{"formula": "Ta in place of Hf paired with N in place of O at the 180° domain wall on (010) in polar orthorhombic (Pca21) Hf0.5Zr0.5O2", "case": "with the tetragonal pattern kept and the polar layers in register, cations ordered in planes that alternate along c, charge 0, defect at (0, 0, 0) and (0.25, -0.25, 0.25) of the non-polar parent's cell, 3-fold O site, one defect per 53 Å² of wall", "xc": "r²SCAN+rVV10", "shortest bond of N (in its preferred domain) [Å]": 1.92, "Bader charge of N (in its preferred domain) [e]": -1.60}
{"formula": "180° domain wall on (010) in ferroelectric orthorhombic Pca2_1 ZrO₂ with N substituted for O at the wall", "case": "Pbca-like boundary, tetragonal distortion in antiphase, polar layers in registry, net defect charge -1 e, at reduced coordinates (0.25, 0.25, 0.25) of the nonpolar parent phase, 4-fold O site, one defect every 54 Å² of boundary", "xc": "r²SCAN+rVV10", "shortest bond of N (at its best place at the wall) [Å]": 2.10, "Bader charge of N (at its best place at the wall) [e]": -1.67, "shortest bond of N (in its preferred domain) [Å]": 2.10, "Bader charge of N (in its preferred domain) [e]": -1.68}
{"formula": "180° domain wall on (010) in ferroelectric orthorhombic Pca2_1 HfO₂ with N substituted for O at the wall", "case": "with the tetragonal pattern kept and the polar layers in register, at -1% biaxial strain across the polar axis, charge -1, defect at (0.25, 0.25, 0.25) of the non-polar parent's cell, 4-fold O site, one defect per 53 Å² of wall", "xc": "r²SCAN+rVV10", "shortest bond of N (at its best place at the wall) [Å]": 2.08, "Bader charge of N (at its best place at the wall) [e]": -1.73, "shortest bond of N (in its preferred domain) [Å]": 2.08, "Bader charge of N (in its preferred domain) [e]": -1.73}